| Crystal | Symmetry | Case | Method | Result |
|---|---|---|---|---|
| Fe5B2 | Cmmm | (010) surface, ending in Fe over Fe and Fe and, on the other side, ending in Fe over B | r²SCAN | surface energy averaged over both terminations 2.67 J m⁻²; azimuthally averaged mean surface stress (tensile > 0) 1.9 N/m |
| Cu2ZnSnSeS3(11-1) surface | P1 | outermost layer Se, subsurface CuZn and, on the other side, outermost layer SnS2, subsurface Cu | r²SCAN | surface energy averaged over both terminations 0.54 J m⁻²; azimuthally averaged mean surface stress (tensile > 0) 0.5 N/m |
| eta-carbide Nb3Cr3C(111) surface | - | outermost layer 3 Nb, subsurface CrC3 and, on the other side, outermost layer 3 Cr, subsurface 3 Nb | r²SCAN | surface energy averaged over both terminations 2.80 J m⁻²; azimuthally averaged mean surface stress (tensile > 0) 2.9 N/m |
| Zr3Cu4Ge2(0001) surface | P-62m | outermost layer Zr3Cu, subsurface Cu3Ge2 and, on the other side, outermost layer Cu3Ge2, subsurface Zr3Cu | r²SCAN | surface energy averaged over both terminations 2.24 J m⁻²; azimuthally averaged mean surface stress (tensile > 0) 1.5 N/m |
| Mo5B2P(101) surface | I4/mcm | outermost layer Mo, subsurface P and, on the other side, outermost layer B, subsurface Mo | r²SCAN | surface energy averaged over both terminations 2.87 J m⁻²; azimuthally averaged mean surface stress (tensile > 0) 2.7 N/m |
| Ba3Ta6Si4O26(11-20) surface | P-62m | outermost layer O, subsurface 2 Ta and, on the other side, outermost layer 2 O, subsurface 2 O and Ta4O2 | r²SCAN | surface energy averaged over both terminations 1.60 J m⁻²; azimuthally averaged mean surface stress (tensile > 0) 0.4 N/m |
| Ti3NbN4(210) surface | Pm-3m | outermost layer TiNbN2, subsurface Ti2N2 and, on the other side, outermost layer Ti2N2, subsurface TiNbN2 | r²SCAN | surface energy averaged over both terminations 2.18 J m⁻²; azimuthally averaged mean surface stress (tensile > 0) 1.5 N/m |
| TiMnIrGe(111) surface | F-43m | outermost layer Ti, subsurface Ir and, on the other side, outermost layer Mn, subsurface Ge | r²SCAN | surface energy averaged over both terminations 2.58 J m⁻²; azimuthally averaged mean surface stress (tensile > 0) 1.8 N/m |
| Zr5Sn3(10-11) surface | P63/mcm | outermost layer 2 Zr, subsurface Sn and, on the other side, outermost layer Sn, subsurface Zr | r²SCAN | surface energy averaged over both terminations 1.72 J m⁻²; azimuthally averaged mean surface stress (tensile > 0) 1.5 N/m |
| Ba2IrPtIn4 | Amm2 | (100) surface, ending in In over BaIr and, on the other side, ending in In over BaPt | r²SCAN | surface energy averaged over both terminations 0.82 J m⁻²; azimuthally averaged mean surface stress (tensile > 0) 0.6 N/m |
| BaTiSi3O9 | P-6c2 | (10-12) surface, ending in O over O and O and, on the other side, ending in O over Si | r²SCAN | surface energy averaged over both terminations 1.25 J m⁻²; azimuthally averaged mean surface stress (tensile > 0) 0.6 N/m |
| Cu2MgGeSe4 | I-42m | (110) surface, ending in Se over 2 Cu and, on the other side, ending in MgGeSe2 over Se | r²SCAN | surface energy averaged over both terminations 0.53 J m⁻²; azimuthally averaged mean surface stress (tensile > 0) 0.5 N/m |
| Na2Ti2Sb2O(101) surface | I4/mmm | outermost layer TiO, subsurface Na and, on the other side, outermost layer Na, subsurface Sb | r²SCAN | surface energy averaged over both terminations 0.76 J m⁻²; azimuthally averaged mean surface stress (tensile > 0) 0.9 N/m |
| Zn3In2S6(11-21) surface | P3m1 | outermost layer ZnS, subsurface S, In and S | r2SCAN+rVV10 | surface energy averaged over both terminations 0.64 J m⁻²; azimuthally averaged mean surface stress (tensile > 0) 0.3 N/m |
| Ca4Ag3Bi | R-3m | (10-11) surface, ending in Ca over Ag and, on the other side, ending in Ag over Ca | r²SCAN | surface energy averaged over both terminations 0.77 J m⁻²; azimuthally averaged mean surface stress (tensile > 0) 0.5 N/m |
| BeGeAsP | I212121 | (011) surface, ending in half a plane of As over Be | r²SCAN | surface energy averaged over both terminations 1.16 J m⁻²; depth of empty surface states below the conduction band minimum 0.44 eV; azimuthally averaged mean surface stress (tensile > 0) 2.7 N/m |